First-principles data

bare amorphous Al2O3, surface O atom (bonded to 2 Al, and to Hf of the adsorbate; 0.2 Å above the adsorbate-free surface's top heavy atom; one of 2 alike) beside reacted HfCl4 (split into Cl3Hf (on Al and O) and Cl (on Al)), coverage 0.90 per nm² by HSE06 ΔSCF on r²SCAN+rVV10 geometries (remark: its lab check passed, but had no case like this; one small patch, and a learned potential made the glass; other products may be lower) => oxygen 1s ionisation energy referred to the adsorbate-free surface's vacuum level after calibration against a single measured line 537.31 eV, O 1s chemical shift referenced to the substrate's own O 1s line 0.49 eV
low-cristobalite SiO2 (101) facet terminated by single silanols at 4.9/nm², surface O atom (bonded to Si, and to Mo of the adsorbate; 0.4 Å below the adsorbate-free surface's top heavy atom) beside the adsorbed product of the step O-MoCl4* + AlHMe2 → O-MoHCl3* + AlMe2Cl (earlier: MoCl5 binds at O-H and loses Cl as HCl), θ = 0.61 nm⁻² by HSE06 ΔSCF on r²SCAN+rVV10 geometries (remark: its lab check passed, but had no case like this; the product may have lower forms) => oxygen 1s ionisation energy referred to the adsorbate-free surface's vacuum level after calibration against a single measured line 538.56 eV, O 1s chemical shift referenced to the substrate's own O 1s line 0.61 eV
hydroxylated monoclinic HfO2(-111), with 2.3 terminal OH and 2.3 bridging OH per nm², O atom (bonded to H and C, and to Hf of the surface; donating an H bond to O) of intact adsorbed EtOH, coverage 0.76 per nm² by PBEsol ΔSCF on r²SCAN+rVV10 geometries (remark: its lab check passed, but had no case like this) => oxygen 1s ionisation energy referred to the adsorbate-free surface's vacuum level after calibration against a single measured line 537.83 eV, O 1s chemical shift referenced to the substrate's own O 1s line 2.48 eV